{"compound": "CoAgF4", "space_group": "P2/m, #10", "system": "Ni incorporated on the Co sublattice (Ni_Co), 1/4 substitution", "method": "r²SCAN", "remark": "doubtful: it includes the strain energy of another functional's geometry", "substitution energy [eV]": 0.70}
{"compound": "(100)-oriented SnZr3N surface", "space_group": "Cmcm, #63", "system": "film thickness 5.1 Å", "method": "r²SCAN", "surface energy [J/m²]": 1.93}
{"compound": "(110)-oriented ordered PbS0.5Se0.5 surface", "space_group": "I41/amd, #141", "system": "film thickness 6.4 Å", "method": "optB88-vdW", "work function [eV]": 4.44}
{"compound": "Cu3NbS2Te2", "space_group": "Cmm2", "system": "I substituting for Te, 1 in 8", "method": "MACE-MPA-0 (machine-learned potential)", "substitution energy [eV]": 0.12}
{"compound": "RuTiSi", "space_group": "Pnma, #62", "system": "neutral antisite Ti on the Si sublattice (Ti_Si), 24 atoms per supercell", "method": "rMS-RPBEl", "remark": "doubtful: the average over energy may be far from the value at the Fermi level itself, and can even change the other way", "density of states within about 0.4 eV of the Fermi level [states/eV per atom]": 0.566}
{"compound": "AlGaSeS", "space_group": "P3m1, #156", "system": "2D sheet, 4L", "method": "r2SCAN+D3(BJ)", "cleavage energy [J/m²]": 0.31}
{"compound": "AcOCl", "space_group": "P4/nmm", "system": "(100) surface, 4.2 Å film", "method": "HSE", "mean distance to the nearest neighbour [Å]": 2.585, "distance between the film's outermost nuclei [Å]": 3.329, "shortest distance between two atoms [Å]": 2.348}
{"compound": "AlCu3Ag2", "space_group": "P2/m, #10", "method": "r²SCAN", "shortest distance between two atoms [Å]": 2.512}
{"compound": "Ge7C", "space_group": "Pmm2, #25", "method": "AM05", "formation energy [eV per atom]": 0.28}
{"compound": "InBiSb2Te6", "system": "As incorporated on the Te sublattice (As_Te) (next to 1 In and 2 Sb) in a sheet, 1/12 substitution", "method": "DFT-LDA", "largest spin moment on one atom [μB]": 0.103}
{"compound": "NbK3SeTe3", "space_group": "R3m, #160", "system": "neutral Te monovacancy (V_Te), 32 atoms per supercell", "method": "DD-r2SCANH", "net spin moment of the cell [μB]": 2, "largest spin moment on one atom [μB]": 1.388}
{"compound": "Pb3S2Br2", "space_group": "C2/m, #12", "method": "MACE-MPA-0 (machine-learned potential)", "volume [Å³ per atom]": 34.9}
{"compound": "(001)-oriented Al8Ga2V surface", "space_group": "P-1, #2", "system": "film thickness 6.9 Å", "method": "r²SCAN", "remark": "doubtful: it includes the strain energy of another functional's geometry", "surface energy [J/m²]": 0.94}
{"compound": "WSi", "space_group": "P4/nmm", "system": "Ge substituting for Si, 1 in 16", "method": "r2SCAN+SOC", "density of states within about 0.4 eV of the Fermi level [states/eV per atom]": 0.255}
{"compound": "Cu3NiMg2", "space_group": "R-3m, #166", "system": "neutral antisite Ni on the Cu sublattice (Ni_Cu), 24 atoms per supercell", "method": "GGA-PBEsol", "density of states within about 0.4 eV of the Fermi level [states/eV per atom]": 0.472}
{"compound": "(11-20)-oriented Al7Ag surface", "space_group": "R-3m, #166", "system": "film thickness 4.3 Å", "method": "SOGGA", "work function [eV]": 4.23}